{"formula": "thermal ALD of Mo on Mo(321) from MoOCl4, then HCOOH", "case": "doses: 10 Pa for 2 s then 100 Pa for 10 s, with 5 s purges", "xc": "a mean-field microkinetic model on rev-vdW-DF2 (worse than guessing on published processes)", "remark": "this model missed its lab check; every site acts as a step edge in the model; saturation is unsure, as dense layers rebuild the surface; no growth of Mo, with solid MoCl2 favoured; that may be false, as this functional puts deposition too far uphill; not yet steady", "net growth per cycle of molybdenum at a deposition temperature of 100 °C [atoms/nm²]": 0.00}